1. the product complex of the gas-phase ligand exchange TaCl5 + GeH4 → TaHCl4 + GeH3Cl, singlet: ωB97X-D3(BJ) Ge–Cl distance (bond formed in the reaction) 2.20 Å, Mayer bond order of the new Ge–Cl bond made by the reaction 0.84